Simulation summary

We ran PET-OMat-S (machine-learned potential) on InGaAlSb₃ in Imm2 (+4.5% shear deformation between [010] and [100]) and found that its elastic strain energy is 3.312 meV atom⁻¹ and its σ_shear is 0.719 GPa.
When NaAuTe in P6₃/mmc (uniaxially strained by -1% along [0001]) is calculated with PBE, the elastic strain energy is 0.293 meV atom⁻¹ and the uniaxial tensile stress (negative in compression) is -0.239 GPa.
When W4GaAlC2 in P-6m2 (+0.5% uniaxial strain along [0001]) is calculated with CHGNet 0.3.0 (machine-learned potential), the elastic strain energy is 0.059 meV atom⁻¹ and the uniaxial tensile stress (negative in compression) is 0.254 GPa.
We ran r2SCAN on beta-yttrium pyrosilicate (+1.12% shear deformation between [010] and [100]) (remark: doubtful: it includes the strain energy of another functional's geometry) and found that its elastic strain energy is 0.272 meV atom⁻¹.
When PdNiGe₂ in P2₁/m (-2.25% strain along [010], no Poisson relaxation) is calculated with PBEsol (remark: doubtful), the elastic strain energy is 4.854 meV atom⁻¹.
When tetragonal K2SnBr6 in P4/mnc (+1% uniaxial strain along [100]) is calculated with MACE-MPA-0 (machine-learned potential), the elastic strain energy is 0.090 meV atom⁻¹ and the uniaxial tensile stress (negative in compression) is 0.077 GPa.
When LaYAl₂O₆ in R32 (uniaxially strained by -2% along [0001]) is calculated with PBE, the elastic strain energy is 4.665 meV atom⁻¹ and the uniaxial tensile stress (negative in compression) is -6.830 GPa.
When NbWO₄ in Cmmm (uniaxially strained by -2.4% along [100]) is calculated with r2SCAN, the elastic strain energy is 12.53 meV atom⁻¹ and the uniaxial tensile stress (negative in compression) is -14.57 GPa.
When Pb₃ZrTi₂O₉ in P4mm (+1.2% equibiaxial strain in (100)) is calculated with PBE, the elastic strain energy is 1.345 meV atom⁻¹ and the average in-plane normal stress (+ tensile, − compressive) is 1.245 GPa.
We ran GFN1-xTB (tight binding) on WMoS2Se2 in P-6m2 (+0.5% biaxial strain in the (0001) plane) and found that its elastic strain energy is 0.540 meV atom⁻¹ and its average in-plane normal stress (+ tensile, − compressive) is 0.981 GPa.
We ran SevenNet-l3i5+D3(BJ) (machine-learned potential) on HfZr₂Se₆ in C2/m (uniaxially strained by +2.4% along [100]) and found that its elastic strain energy is 3.574 meV atom⁻¹ and its uniaxial tensile stress (negative in compression) is 1.964 GPa.
We ran PBEsol on Be₃ZnO₃Se in Pm (uniaxially strained by +1.5% along [100]) and found that its elastic strain energy is 0.995 meV atom⁻¹ and its uniaxial tensile stress (negative in compression) is 2.073 GPa.
When tetragonal zirconium dioxide (-2.25% strain along [110], no Poisson relaxation) is calculated with PBEsol, the elastic strain energy is 8.938 meV atom⁻¹ and the uniaxial tensile stress (negative in compression) is -11.11 GPa.
We ran LDA on O3-NaCoO2 in R-3m (-4.5% uniaxial strain along [0001]) and found that its elastic strain energy is 12.36 meV atom⁻¹ and its uniaxial tensile stress (negative in compression) is -9.746 GPa.
We ran MEAM (force field) on L12 Pd₃Fe in Pm3̄m (+2.4% equibiaxial strain in (001)) and found that its elastic strain energy is 6.740 meV atom⁻¹ and its average in-plane normal stress (+ tensile, − compressive) is 2.996 GPa.
We ran PET-OMat-S (machine-learned potential) on Fe₂Ni₃ in P3̄m1 (-3% equibiaxial strain in (0001)) and found that its elastic strain energy is 9.918 meV atom⁻¹ and its average in-plane normal stress (+ tensile, − compressive) is -7.315 GPa.